| Crystal | Symmetry | System | Theory | Remark | Smallest-magnitude principal value of the ¹⁷O hyperfine tensor [MHz] | Intermediate-magnitude principal value of the ¹⁷O hyperfine tensor [MHz] | ¹⁷O principal hyperfine coupling constant (largest in magnitude) [MHz] | Core correction A_1c to the ¹⁷O Fermi-contact hyperfine coupling [MHz] |
|---|---|---|---|---|---|---|---|---|
| MgO | Fm-3m | Cu on Mg's site, charge 0, spin 1/2, about D4h symmetry, nucleus: O with 5 Mg at 2.06 to 2.10 Å and 1 Cu at 2.16 Å, 2.16 Å from the atom with the most spin, mean of 4 alike | hybrid DFT (HSE06) | - | -4.63 | -4.65 | -18.5 | 3.07 |
| tetragonal SrTiO3 | I4/mcm | Co on Ti's site, charge +1, spin 1, about C1 symmetry, nucleus: O with 1 Co at 1.76 Å, 1 Ti at 2.25 Å and 4 Sr at 2.68 to 2.81 Å, 1.76 Å from the atom with the most spin | hybrid DFT (HSE06) | a lower, rearranged state exists; some of the distortion may be the host's own | 14.4 | -26.7 | -29.2 | 17.5 |
| HfSiO4 | I41/amd | N on O's site next to Si on Hf's site, charge -2, spin 1/2, about C1 symmetry, nucleus: O with 1 Si at 1.60 Å and 1 Hf at 2.11 Å, 2.5 Å from the atom with the most spin | hybrid DFT (HSE06) | - | -65.4 | -65.5 | -81.8 | 3.21 |
| monoclinic hafnium oxide | - | Si–S complex (SiHf–SO), charge +1, spin 1/2, on the O site with 4 Hf at a mean 2.20 Å, about C1 symmetry, nucleus: O with 3 Hf at 2.12 to 2.19 Å and 1 S at 2.35 Å, 2.35 Å from the atom with the most spin | hybrid DFT (HSE06) | this charge is never the stable one | -23.7 | -24.2 | -201 | 50.5 |
| θ-alumina | No. 12 | vacancy–N complex (VAl–NO), charge 0, spin 1, on the Al site with 4 O at a mean 1.77 Å and the O site with 3 Al at a mean 1.83 Å, about Cs symmetry, nucleus: O with 3 Al at 1.76 to 1.89 Å, 2.35 Å from the atom with the most spin, mean of 2 alike | hybrid DFT (HSE06) | - | -7.43 | -8.58 | -21.5 | 3.68 |
| wurtzite aluminum nitride | No. 186 | Y–O complex (YAl–ON), charge 0, spin 1/2, about C1 symmetry, nucleus: O with 3 Al at 1.83 to 2.01 Å and 1 Y at 2.22 Å, part of the defect, 2.01 Å from the atom with the most spin | hybrid DFT (HSE06) | this charge is never the stable one | -82.2 | -83.4 | -107 | 4.68 |
| HZO | No. 7 | S substituting for O (SO), polar orthorhombic phase, Hf and Zr in alternate (001) planes, charge +3, spin 1/2, on the O site with 2 Hf and 1 Zr at a mean 2.11 Å, about C1 symmetry, nucleus: O with 2 Hf at 2.11 to 2.43 Å and 2 Zr at 2.24 to 2.27 Å, 2.54 Å from the atom with the most spin | hybrid DFT (HSE06) | this charge is never the stable one | -3.94 | -4.19 | -16.4 | 3.04 |
| monoclinic zirconia | - | Y–Cl complex (YZr–ClO), charge -1, spin 1/2, on the O site with 3 Zr at a mean 2.09 Å, about C1 symmetry, nucleus: O with 4 Zr at 2.12 to 2.34 Å, 2.12 Å from the atom with the most spin | hybrid DFT (HSE06) | - | 6.85 | 9.90 | -10.6 | 2.58 |